Computed values

Within r2SCAN with HSE06 band edges, the Cu_{Ba} defect in tetragonal barium titanate (at the chemical-potential limit giving the lowest formation energy, Δμ(Cu) = 0 eV, Δμ(Ba) = -5.31 eV (elemental references)) (remark: the perfect host is probably unstable at 0 K; not checked against measurements) is found to have a defect formation energy at the valence band maximum (q = +1) of -0.22 eV, a defect formation energy at the valence band maximum (q = 0) of 1.18 eV, a defect formation energy at the valence band maximum (q = -1) of 3.79 eV and an energy of defect formation with the Fermi level at the gap centre of 1.18 eV.